First-principles data

Task: estimate the vdW-DF2 result for Ga2TeSe (No. 187).
Answer: volume 31 Å^3/atom

Task: estimate the PBEsol result for Cd4SeTe3 (No. 6).
Answer: formation enthalpy -0.4 eV per atom